DFT results

Task: estimate the harmonic transition-state theory on RPBE//rev-vdW-DF2 result for adsorbed CH3NCH splitting into adsorbed CH3N and CH on θ-CuAl2(101) (Al/Cu-terminated) (remark: a lower path, on which other bonds change too, may exist).
Answer: log₁₀ of the forward rate constant kf (s⁻¹) at 200 °C -4.4, log₁₀ of the forward rate constant kf (s⁻¹) at 300 °C -1.4 and log₁₀ of the forward rate constant kf (s⁻¹) at 400 °C 0.8

Task: estimate the harmonic transition-state theory on optB88-vdW//rev-vdW-DF2 result for CHCCHCCHO* → CHCCHCCH* + O* on Rh(100) (remark: the same calculation in rev-vdW-DF2 missed its lab check on barriers).
Answer: log₁₀ of the forward rate constant kf (s⁻¹) at 200 °C 1.9, log₁₀ of the forward rate constant kf (s⁻¹) at 300 °C 3.9, log₁₀ of the forward rate constant kf (s⁻¹) at 400 °C 5.3 and log10 of the backward rate constant in site⁻¹ s⁻¹ at 300 °C and unit coverages 5.0